Simulation summary

β-Si3N4(0001) with 6.0 NH2 and 6.0 NH per nm², etch step (*N)2(*NH)HfF + HF(g) → (*N)2HfF2···*NH2 (HF adding across the Hf-N back bond (to *NH); Hf in place of the reacting Si atom; the site also has a dative bond to *NH), 1.50 nm² cell | r²SCAN+rVV10 (remark: so low a frequency is only rough) | lower bound on the magnitude of the TS imaginary frequency 130 cm^-1
bare amorphous Al2O3, Al atom (in C2H6Al; bonded to 2 C, and to 2 O of the surface) of reacted AlMe3 (split into C2H6Al (on Al and O) and CH3 (on Al)), coverage 0.90 per nm² | r²SCAN ΔSCF on r²SCAN+rVV10 geometries (remark: its lab check passed, but had no case like this; one small patch, and a learned potential made the glass; other products may be lower) | ΔBE(Al 2p3/2) vs. the substrate peak 0.03 eV | Al 2p3/2 CLS in the initial-state approximation, relative to the substrate peak -0.04 eV | core-hole screening contribution to the Al 2p3/2 BE shift relative to the substrate signal 0.07 eV
amorphous InGaZnO$_{4}$, Zn atom (bonded to 4 O; 3.31 Å from the defect) at an O vacancy holding one H (charge -1; as H on metal; the missing O was bonded to 1 In, 1 Ga and 1 Zn; nearest metals Ga at 1.4 Å, In at 1.7 Å, Zn at 2.2 Å, Zn at 3.3 Å and In at 3.5 Å) | HSE06 on r²SCAN geometries (remark: such values missed their lab check; a learned potential made the glass; metals trap two of the electrons, and in HSE06 such forms are almost never as stable as charge +1) | ⁶⁷Zn quadrupolar coupling constant C_Q 17.6 MHz
rock-salt YTe [Fm$\bar{3}$m, #225], geometry optimized at the r²SCAN level | HSE (remark: without dispersion, so weakly bound layers or chains may lie too far apart; the lattice has imaginary phonons at 295 K in one or more functionals) | Sharvin conductance per unit area through the (001) plane 0.562 ×10¹⁵ S/m² | Sharvin conductance per unit area through the (110) plane 0.629 ×10¹⁵ S/m² | Sharvin conductance per unit area through the (111) plane 0.657 ×10¹⁵ S/m²
the aqueous cleavage of the P-O bond of PO(OH)2-OSi(OH)3 (a cluster model of phosphosilicate glass) by F⁻, 3 further explicit waters, etchant at 1 mol/L, associative path | ωB97M-V/SMD//B3LYP-D4 (remark: this method missed its lab check; the change with temperature is unreliable) | overall free-energy barrier ΔG‡ (80 °C, largest climb from the reactants or any earlier minimum) 109.1 kJ mol⁻¹ | log10(k$_{Eyring}$/s⁻¹) per bond at 80 °C with 1 mol/L etchant -3.3
surface reaction NH$_{3}$(ads) + F(ads) → NH$_{2}$(ads) + HF(ads) on Ir(111) | harmonic transition-state theory on RPBE//rev-vdW-DF2 | common logarithm of the rate constant of the back reaction in s⁻¹ per site, at 300 °C and unit coverages 8.5
perovskite SrTiO3 with 3 Ba for Sr in 4 formula units, lowest arrangement found, (001) film at +2% biaxial strain, space group Pmm2, pseudocubic axes a ≤ b, single domain at 0 K and fixed strain | GGA-PBEsol (remark: the same calculation in r2SCAN+rVV10 missed its lab check; for one orientation of the dopants; the cell is polar, so this may be a frozen ferroelectric's response; omits the quantum motion that keeps real SrTiO3 non-polar) | average total (electronic + ionic) dielectric constant 65.1 | out-of-plane static dielectric constant 121 | static ε$_{r}$ (E ∥ a) 37.4 | ε$_{b}$(0) 37.4 | static permittivity ε$_{c}$ 121
α-cristobalite SiO2(101) with 4.9 single silanols per nm², reaction O-Hf(NEtMe)3* + O3 → O-Hf(NEtMe)2(NMeCHMe-OOOH)* (oxidant's insertion; following O-H* + Hf(NEtMe)4 → O-Hf(NEtMe)3* + HNEtMe; the grafted Hf is bonded to one O and one OH of the surface), 1.63 nm² cell | HSE06-D3(BJ)//r²SCAN+rVV10 (remark: not checked against measurements; a higher saddle may lie on the way; a spin crossing wasn't calculated; an electron probably moves on adsorption; its electronic state is in doubt; one determinant describes ozone poorly; the surface has already gained unpaired spins) | energy barrier measured from the adsorbed state 0.50 eV | overall kinetic barrier (largest cumulative energy climb between any state and a later one) 0.50 eV
gaseous CF3COMe, name: 1,1,1-trifluoroacetone | r²SCAN-D4//ωB97X-D3(BJ) (remark: not checked against measurements) | first VDE of the corresponding monoanion 1.06 eV
*CH$_{3}$CHCH → *CH$_{3}$CCH + *H on the Al/Ir-terminated IrAl(110) facet | rev-vdW-DF2 | carbon-hydrogen distance in the activated complex (bond being broken) 1.38 Å | imaginary frequency of the transition state (magnitude, rigid slab) 492 cm^-1 | net adsorbate charge at the transition state from Bader analysis -0.57 e | zero-point energy correction to the forward activation energy -0.13 eV
TiCl$_{2}$* + H* → TiCl* + HCl* on Si-terminated C54-TiSi$_{2}$(111) | rev-vdW-DF2 (remark: this method missed its lab check) | E$_{TS}$ − E$_{IS}$, with the reactants adsorbed separately as the initial state 1.45 eV
baddeleyite (ZrO$_{2}$), lanthanum-for-zirconium substitution, charge 0, spin 1/2, about C1 symmetry, nucleus: Zr with 7 O at 2.04 to 2.26 Å, 3.18 Å from the atom with the most spin | HSE (remark: a lower, rearranged state exists; the isotropic part is numerically unsure by about 3 MHz; the isotropic part lacks core polarization) | a$_{iso}$(⁹¹Zr) 4.41 MHz
the gas-phase dissociative ionization e⁻ + Ru(MeCp)(NH2) → Ru(NH2)⁺ + MeCp + 2 e⁻ | ωB97M-V//ωB97X-D3(BJ) (remark: not checked against measurements) | thermochemical onset at 0 K 11.68 eV
gas-phase ion-pair formation e⁻ + Te(SiMe3)F → Te(SiMe3)⁺ + F⁻ + e⁻ | PBE0-D3(BJ)//ωB97X-D3(BJ) (remark: not checked against measurements) | thermochemical onset at 0 K 7.98 eV
amorphous In-Ga-O with In:Ga = 3:1, Ga atom (bonded to 4 O; 2.04 Å from the defect) at an O vacancy (charge +2; the missing O was bonded to 1 In and 2 Ga; nearest metals Ga at 2.0 Å, Ga at 2.1 Å, In at 2.2 Å, Ga at 3.2 Å and In at 3.2 Å) | r²SCAN (remark: such values missed their lab check; a learned potential made the glass) | ⁷¹Ga quadrupole coupling C_Q (eQV_zz/h) 30.3 MHz | EFG asymmetry parameter η 0.26
surface reaction CCH$_{2}$CH$_{2}$CO(ads) + O(ads) → CCHCH$_{2}$CO(ads) + OH(ads) on Ru(0001) | r²SCAN+rVV10//rev-vdW-DF2 (remark: not checked against measurements) | ΔE$_{rxn}$ (species adsorbed separately) 0.73 eV
aqueous cleavage of the Si-O bond of C6H18O3Si3 (SMILES C[Si]1(C)O[Si](C)(C)[O:2][Si:1](C)(C)O1, between its mapped atoms) by water, +3 explicit H2O, pure H2O, direct, no adduct | ωB97M-V/C-PCM//B3LYP-D4 (remark: this method missed its lab check; the change with temperature is unreliable) | log₁₀(k$_{TST}$/s⁻¹) per bond (pure H₂O, 80 °C) -11.9 | log₁₀(k$_{TST}$/s⁻¹) per bond (pure H₂O, 160 °C) -9.2
HfZrO4 [Pc], Y on Hf's site next to a vacancy of O, polar orthorhombic phase, Hf and Zr in alternate (001) planes, charge +1, on the O site with 2 Hf at 2.04 to 2.13 Å and 1 Zr at 2.17 Å, atom: O with 2 Zr at 2.12 to 2.24 Å, 1 Hf at 2.17 Å and 1 Y at 2.27 Å, 2.3 Å from the defect | r²SCAN | ground-state Bader charge of O -1.36 e | change in O Bader charge relative to the perfect crystal -0.02 e
gaseous MoCl(CO)3⁺, triplet, cation of: tricarbonylchloromolybdenum | ωB97X-D3(BJ) | lowest spin population on any one carbonyl ligand from Hirshfeld analysis 0.11 | maximum Hirshfeld spin on an individual carbonyl ligand 0.20
S-Al$_{2}$CuMg | TASK (remark: not checked against measurements) | Sharvin conductance per unit area through the (111) plane 0.640 ×10¹⁵ S/m² | direction-averaged specific Sharvin conductance 0.613 ×10¹⁵ S/m²
Sn in place of one Si atom 1.9 Å below the Si-terminated NbSi2(10-12) surface | rev-vdW-DF2 (remark: this method missed its lab check on pure metals) | substitution energy referenced to solid α-Sn and solid Si 1.55 eV | E$_{seg}$ (vs. equivalent site 4.1 Å deep, negative when this site is preferred) 0.10 eV
SiMe4 adsorbed on Si(111), with one CH3 on each top Si atom, molecular adsorption, coverage 0.87 nm⁻² | HSE06-D3//r²SCAN+rVV10 (remark: not checked against measurements) | adsorption energy, defined as E(adsorbate/surface) − E(surface) − E(free adsorbate) -0.32 eV
hydroxylated rutile SnO2(110), with 4.7 terminal OH and 4.7 bridging OH per nm², after adsorbing 1.6 HF per nm², reaction HF(g) → HF(surface, split or whole), cell area 1.29 nm² | r²SCAN+rVV10 (remark: not checked against measurements; sensitive to the slab's thickness) | mean reaction energy between zero coverage and this coverage -1.01 eV | mean differential reaction energy over the coverage step from 0.8 per nm² to this coverage -1.07 eV
reaction Sc(cyclo[CCHCHCHCH])(Me-amd)(Cp)* → Sc(Me-amd)(Cp)* + cyclo[CCHCHCHCH]* on Al/Sc-terminated Al3Sc(111), Me-amd: N,N'-dimethylacetamidinate | RPBE//rev-vdW-DF2 (remark: this method puts whole depositions too far uphill) | ΔE$_{rxn}$ (species adsorbed separately) -0.08 eV